First-principles data

K2WCl6 (potassium tungsten chloride) (Fm-3m, #225); DFT (LDA); formation energy from the elements -1.53 eV per atom; vs expt.: formation enthalpy -1380 kJ/mol (single crystal, 298 K)
L12 Fe3Pd, spins ferromagnetic; DFT-PBEsol; calculated band-gap energy 0.00 eV
C2 Si1 Ti1 (R3m, #160); DFT-PBEsol; bulk modulus 189 GPa
diamond-cubic Ge; Tersoff (force field); aggregate shear-wave velocity V_S 3.296 km/s; Debye temperature Θ_D from the average sound velocity 382.9 K; vs expt.: transverse speed of sound 3.1 km/s (293 K), Debye temperature 374 K